Q: What does r²SCAN give for Zr₄BN₃ (space group #221)?
A: The resistivity at 300 K of a square wire 8 nm wide in r2SCAN, with any correction for spin-orbit coupling is 34.9 μΩ cm, the Drude lifetime of the electrons at 300 K in r2SCAN, with any correction for spin-orbit coupling is 7.3 fs, the phonon-limited resistivity at 77 K by Ziman's formula in r2SCAN, with any correction for spin-orbit coupling is 2.11 μΩ cm, the plasma energy in r2SCAN, with any correction for spin-orbit coupling is 5.38 eV, the rise of the phonon-limited resistivity with temperature at 300 K in r2SCAN, with any correction for spin-orbit coupling is 0.441 % per K and the ratio of the highest to the lowest resistivity by direction in r2SCAN, with any correction for spin-orbit coupling is 1.00.

Task: estimate the r²SCAN result for Zr₈N₅ (space group #115).
Answer: resistivity at 300 K of a square wire 8 nm wide in r2SCAN, with any correction for spin-orbit coupling 50.7 μΩ cm, Drude lifetime of the electrons at 300 K in r2SCAN, with any correction for spin-orbit coupling 8.8 fs, phonon-limited resistivity at 77 K by Ziman's formula in r2SCAN, with any correction for spin-orbit coupling 5.98 μΩ cm, plasma energy in r2SCAN, with any correction for spin-orbit coupling 3.16 eV, rise of the phonon-limited resistivity with temperature at 300 K 0.421 % per K and ratio of the highest to the lowest resistivity by direction in r2SCAN, with any correction for spin-orbit coupling 1.91

Q: What does r²SCAN give for Ti₅Ge₃ (space group #193)?
A: The resistivity at 300 K of a square wire 8 nm wide in r2SCAN, with any correction for spin-orbit coupling is 46.1 μΩ cm, the Drude lifetime of the electrons at 300 K in r2SCAN, with any correction for spin-orbit coupling is 15.3 fs, the phonon-limited resistivity at 77 K by Ziman's formula in r2SCAN, with any correction for spin-orbit coupling is 6.84 μΩ cm, the plasma energy in r2SCAN, with any correction for spin-orbit coupling is 2.38 eV, the rise of the phonon-limited resistivity with temperature at 300 K in r2SCAN, with any correction for spin-orbit coupling is 0.381 % per K and the ratio of the highest to the lowest resistivity by direction is 2.02.

Q: What does r²SCAN give for ScRhSi₂ (space group #62)?
A: The resistivity at 300 K of a square wire 8 nm wide in r2SCAN, with any correction for spin-orbit coupling is 40.3 μΩ cm, the Drude lifetime of the electrons at 300 K in r2SCAN, with any correction for spin-orbit coupling is 18.4 fs, the phonon-limited resistivity at 77 K by Ziman's formula in r2SCAN, with any correction for spin-orbit coupling is 4.29 μΩ cm, the plasma energy in r2SCAN, with any correction for spin-orbit coupling is 2.54 eV, the rise of the phonon-limited resistivity with temperature at 300 K is 0.395 % per K and the ratio of the highest to the lowest resistivity by direction in r2SCAN, with any correction for spin-orbit coupling is 6.29.

Q: What does r²SCAN give for ScZr3N4 (space group R-3m) (spin-orbit: if heavy)?
A: The resistivity at 300 K of a square wire 8 nm wide in r2SCAN, with any correction for spin-orbit coupling is 25.6 μΩ cm.

Task: estimate the r²SCAN result for Zr2InC MAX phase (space group P63/mmc).
Answer: resistivity at 300 K of a square wire 8 nm wide in r2SCAN, with any correction for spin-orbit coupling 21.4 μΩ cm, Drude lifetime of the electrons at 300 K in r2SCAN, with any correction for spin-orbit coupling 21.9 fs, phonon-limited resistivity at 77 K by Ziman's formula in r2SCAN, with any correction for spin-orbit coupling 2.02 μΩ cm, plasma energy in r2SCAN, with any correction for spin-orbit coupling 3.84 eV, rise of the phonon-limited resistivity with temperature at 300 K in r2SCAN, with any correction for spin-orbit coupling 0.393 % per K and ratio of the highest to the lowest resistivity by direction in r2SCAN, with any correction for spin-orbit coupling 5.70

Q: What does r²SCAN give for Sc₄GeS₃ (space group #139)?
A: The resistivity at 300 K of a square wire 8 nm wide in r2SCAN, with any correction for spin-orbit coupling is 35.4 μΩ cm, the Drude lifetime of the electrons at 300 K is 10.6 fs, the phonon-limited resistivity at 77 K by Ziman's formula in r2SCAN, with any correction for spin-orbit coupling is 2.43 μΩ cm, the plasma energy in r2SCAN is 4.59 eV, the rise of the phonon-limited resistivity with temperature at 300 K in r2SCAN, with any correction for spin-orbit coupling is 0.383 % per K and the ratio of the highest to the lowest resistivity by direction in r2SCAN, with any correction for spin-orbit coupling is 1.03.

Task: estimate the r²SCAN result for Ti₄SiC₂ (space group #63).
Answer: resistivity at 300 K of a square wire 8 nm wide in r2SCAN, with any correction for spin-orbit coupling 26.3 μΩ cm, Drude lifetime of the electrons at 300 K in r2SCAN, with any correction for spin-orbit coupling 14.8 fs, phonon-limited resistivity at 77 K by Ziman's formula in r2SCAN, with any correction for spin-orbit coupling 2.13 μΩ cm, plasma energy in r2SCAN 3.29 eV, rise of the phonon-limited resistivity with temperature at 300 K in r2SCAN, with any correction for spin-orbit coupling 0.451 % per K and ratio of the highest to the lowest resistivity by direction in r2SCAN, with any correction for spin-orbit coupling 2.41

Task: estimate the r²SCAN result for LaCoGeN (space group P4/nmm).
Answer: resistivity at 300 K of a square wire 8 nm wide in r2SCAN, with any correction for spin-orbit coupling 74.3 μΩ cm, Drude lifetime of the electrons at 300 K in r2SCAN, with any correction for spin-orbit coupling 11.4 fs, phonon-limited resistivity at 77 K by Ziman's formula in r2SCAN, with any correction for spin-orbit coupling 5.87 μΩ cm, plasma energy in r2SCAN, with any correction for spin-orbit coupling 2.99 eV, rise of the phonon-limited resistivity with temperature at 300 K in r2SCAN, with any correction for spin-orbit coupling 0.386 % per K and ratio of the highest to the lowest resistivity by direction in r2SCAN, with any correction for spin-orbit coupling 1.17

Task: estimate the r²SCAN result for L12-ordered Cu₃Ag.
Answer: resistivity at 300 K of a square wire 8 nm wide in r2SCAN, with any correction for spin-orbit coupling 11.7 μΩ cm, Drude lifetime of the electrons at 300 K in r2SCAN, with any correction for spin-orbit coupling 26.7 fs, phonon-limited resistivity at 77 K by Ziman's formula 0.43 μΩ cm, plasma energy in r2SCAN, with any correction for spin-orbit coupling 8.53 eV, rise of the phonon-limited resistivity with temperature at 300 K in r2SCAN, with any correction for spin-orbit coupling 0.356 % per K and ratio of the highest to the lowest resistivity by direction in r2SCAN, with any correction for spin-orbit coupling 1.00

Task: estimate the r²SCAN result for Ti5Al2C3 (space group R-3m).
Answer: resistivity at 300 K of a square wire 8 nm wide in r2SCAN, with any correction for spin-orbit coupling 20.6 μΩ cm, Drude lifetime of the electrons at 300 K in r2SCAN, with any correction for spin-orbit coupling 26.0 fs, phonon-limited resistivity at 77 K by Ziman's formula in r2SCAN, with any correction for spin-orbit coupling 0.96 μΩ cm, plasma energy in r2SCAN, with any correction for spin-orbit coupling 3.45 eV, rise of the phonon-limited resistivity with temperature at 300 K in r2SCAN, with any correction for spin-orbit coupling 0.452 % per K and ratio of the highest to the lowest resistivity by direction 6.99

Q: What does r²SCAN give for GeNb₃S₆ (space group #193)?
A: The resistivity at 300 K of a square wire 8 nm wide in r2SCAN, with any correction for spin-orbit coupling is 82.3 μΩ cm, the Drude lifetime of the electrons at 300 K in r2SCAN, with any correction for spin-orbit coupling is 10.1 fs, the phonon-limited resistivity at 77 K by Ziman's formula in r2SCAN, with any correction for spin-orbit coupling is 12.60 μΩ cm, the plasma energy in r2SCAN, with any correction for spin-orbit coupling is 2.33 eV, the rise of the phonon-limited resistivity with temperature at 300 K in r2SCAN, with any correction for spin-orbit coupling is 0.376 % per K and the ratio of the highest to the lowest resistivity by direction is 15.43.

Q: What does r²SCAN give for ε-nickel nitride?
A: The resistivity at 300 K of a square wire 8 nm wide in r2SCAN, with any correction for spin-orbit coupling is 24.0 μΩ cm, the Drude lifetime of the electrons at 300 K in r2SCAN, with any correction for spin-orbit coupling is 18.6 fs, the phonon-limited resistivity at 77 K by Ziman's formula in r2SCAN, with any correction for spin-orbit coupling is 3.72 μΩ cm, the plasma energy in r2SCAN, with any correction for spin-orbit coupling is 3.03 eV, the rise of the phonon-limited resistivity with temperature at 300 K is 0.393 % per K and the ratio of the highest to the lowest resistivity by direction in r2SCAN, with any correction for spin-orbit coupling is 2.51.

Q: What does r²SCAN give for Sc₆Ni₅ (space group #71)?
A: The resistivity at 300 K of a square wire 8 nm wide in r2SCAN, with any correction for spin-orbit coupling is 27.5 μΩ cm, the Drude lifetime of the electrons at 300 K in r2SCAN, with any correction for spin-orbit coupling is 13.6 fs, the phonon-limited resistivity at 77 K by Ziman's formula in r2SCAN, with any correction for spin-orbit coupling is 4.90 μΩ cm, the plasma energy in r2SCAN, with any correction for spin-orbit coupling is 3.47 eV, the rise of the phonon-limited resistivity with temperature at 300 K in r2SCAN, with any correction for spin-orbit coupling is 0.360 % per K and the ratio of the highest to the lowest resistivity by direction is 2.83.

Q: What does r²SCAN give for face-centered cubic rhodium?
A: The resistivity at 300 K of a square wire 8 nm wide in r2SCAN, with any correction for spin-orbit coupling is 9.4 μΩ cm, the Drude lifetime of the electrons at 300 K is 10.0 fs, the phonon-limited resistivity at 77 K by Ziman's formula in r2SCAN, with any correction for spin-orbit coupling is 0.56 μΩ cm, the plasma energy in r2SCAN is 10.32 eV, the rise of the phonon-limited resistivity with temperature at 300 K in r2SCAN, with any correction for spin-orbit coupling is 0.372 % per K and the ratio of the highest to the lowest resistivity by direction in r2SCAN, with any correction for spin-orbit coupling is 1.00.
In experiments on Rh (Fm-3m), the plasma energy is 4.16 eV (from infrared Drude fit, optical).

Task: estimate the r²SCAN result for beta-LiAl (space group Fd-3m).
Answer: resistivity at 300 K of a square wire 8 nm wide in r2SCAN, with any correction for spin-orbit coupling 103.1 μΩ cm, Drude lifetime of the electrons at 300 K in r2SCAN, with any correction for spin-orbit coupling 19.3 fs, phonon-limited resistivity at 77 K by Ziman's formula 4.38 μΩ cm, plasma energy in r2SCAN, with any correction for spin-orbit coupling 2.54 eV, rise of the phonon-limited resistivity with temperature at 300 K in r2SCAN, with any correction for spin-orbit coupling 0.394 % per K and ratio of the highest to the lowest resistivity by direction in r2SCAN, with any correction for spin-orbit coupling 1.00

Q: What does r²SCAN give for Ti4GeN2 (space group Cmcm)?
A: The resistivity at 300 K of a square wire 8 nm wide in r2SCAN, with any correction for spin-orbit coupling is 37.5 μΩ cm, the Drude lifetime of the electrons at 300 K in r2SCAN, with any correction for spin-orbit coupling is 13.2 fs, the phonon-limited resistivity at 77 K by Ziman's formula in r2SCAN, with any correction for spin-orbit coupling is 3.46 μΩ cm, the plasma energy in r2SCAN, with any correction for spin-orbit coupling is 2.93 eV, the rise of the phonon-limited resistivity with temperature at 300 K is 0.431 % per K and the ratio of the highest to the lowest resistivity by direction in r2SCAN, with any correction for spin-orbit coupling is 2.95.

Q: What does r²SCAN give for YB (space group R-3m)?
A: The resistivity at 300 K of a square wire 8 nm wide in r2SCAN, with any correction for spin-orbit coupling is 47.0 μΩ cm, the Drude lifetime of the electrons at 300 K in r2SCAN, with any correction for spin-orbit coupling is 6.6 fs, the phonon-limited resistivity at 77 K by Ziman's formula in r2SCAN, with any correction for spin-orbit coupling is 5.55 μΩ cm, the plasma energy in r2SCAN, with any correction for spin-orbit coupling is 4.16 eV, the rise of the phonon-limited resistivity with temperature at 300 K in r2SCAN, with any correction for spin-orbit coupling is 0.399 % per K and the ratio of the highest to the lowest resistivity by direction is 1.53.

Task: estimate the r²SCAN result for ScMg₂Cu (space group #139).
Answer: resistivity at 300 K of a square wire 8 nm wide in r2SCAN, with any correction for spin-orbit coupling 31.8 μΩ cm, Drude lifetime of the electrons at 300 K in r2SCAN, with any correction for spin-orbit coupling 11.1 fs, phonon-limited resistivity at 77 K by Ziman's formula in r2SCAN, with any correction for spin-orbit coupling 3.37 μΩ cm, plasma energy in r2SCAN, with any correction for spin-orbit coupling 4.74 eV, rise of the phonon-limited resistivity with temperature at 300 K 0.360 % per K and ratio of the highest to the lowest resistivity by direction in r2SCAN, with any correction for spin-orbit coupling 1.03

Q: What does r²SCAN give for La₃ZnO (space group #74)?
A: The resistivity at 300 K of a square wire 8 nm wide in r2SCAN, with any correction for spin-orbit coupling is 113.3 μΩ cm, the Drude lifetime of the electrons at 300 K in r2SCAN, with any correction for spin-orbit coupling is 5.9 fs, the phonon-limited resistivity at 77 K by Ziman's formula in r2SCAN, with any correction for spin-orbit coupling is 20.66 μΩ cm, the plasma energy in r2SCAN, with any correction for spin-orbit coupling is 2.93 eV, the rise of the phonon-limited resistivity with temperature at 300 K in r2SCAN, with any correction for spin-orbit coupling is 0.347 % per K and the ratio of the highest to the lowest resistivity by direction in r2SCAN, with any correction for spin-orbit coupling is 1.17.

Q: What does r²SCAN give for Y₅Al₂O₂ (space group #74)?
A: The resistivity at 300 K of a square wire 8 nm wide in r2SCAN, with any correction for spin-orbit coupling is 105.3 μΩ cm, the Drude lifetime of the electrons at 300 K in r2SCAN, with any correction for spin-orbit coupling is 9.7 fs, the phonon-limited resistivity at 77 K by Ziman's formula in r2SCAN, with any correction for spin-orbit coupling is 23.76 μΩ cm, the plasma energy in r2SCAN, with any correction for spin-orbit coupling is 2.01 eV, the rise of the phonon-limited resistivity with temperature at 300 K is 0.357 % per K and the ratio of the highest to the lowest resistivity by direction in r2SCAN, with any correction for spin-orbit coupling is 2.23.

Task: estimate the r²SCAN result for Sc₃Zr₂N₄ (space group #166).
Answer: resistivity at 300 K of a square wire 8 nm wide in r2SCAN, with any correction for spin-orbit coupling 36.6 μΩ cm, Drude lifetime of the electrons at 300 K in r2SCAN, with any correction for spin-orbit coupling 11.7 fs, phonon-limited resistivity at 77 K by Ziman's formula in r2SCAN, with any correction for spin-orbit coupling 2.15 μΩ cm, plasma energy in r2SCAN 3.53 eV, rise of the phonon-limited resistivity with temperature at 300 K in r2SCAN, with any correction for spin-orbit coupling 0.451 % per K and ratio of the highest to the lowest resistivity by direction in r2SCAN, with any correction for spin-orbit coupling 6.26

Task: estimate the r²SCAN result for Zr4InGe7 (space group I-4m2).
Answer: resistivity at 300 K of a square wire 8 nm wide in r2SCAN, with any correction for spin-orbit coupling 52.6 μΩ cm, Drude lifetime of the electrons at 300 K in r2SCAN, with any correction for spin-orbit coupling 19.2 fs, phonon-limited resistivity at 77 K by Ziman's formula in r2SCAN, with any correction for spin-orbit coupling 4.64 μΩ cm, plasma energy in r2SCAN, with any correction for spin-orbit coupling 2.76 eV, rise of the phonon-limited resistivity with temperature at 300 K 0.368 % per K and ratio of the highest to the lowest resistivity by direction in r2SCAN, with any correction for spin-orbit coupling 2.67

Task: estimate the r²SCAN result for YMgPd (space group P-62m).
Answer: resistivity at 300 K of a square wire 8 nm wide in r2SCAN, with any correction for spin-orbit coupling 42.4 μΩ cm, Drude lifetime of the electrons at 300 K in r2SCAN, with any correction for spin-orbit coupling 7.7 fs, phonon-limited resistivity at 77 K by Ziman's formula 11.11 μΩ cm, plasma energy in r2SCAN, with any correction for spin-orbit coupling 3.33 eV, rise of the phonon-limited resistivity with temperature at 300 K in r2SCAN, with any correction for spin-orbit coupling 0.350 % per K and ratio of the highest to the lowest resistivity by direction in r2SCAN, with any correction for spin-orbit coupling 2.29